{"compound": "TiMoSe4", "space_group": "Cm", "system": "atomically thin sheet, 4 layers thick", "method": "LDA", "electronic DOS in a window of about ±0.2 eV centered on the Fermi energy [states/eV per atom]": 0.628}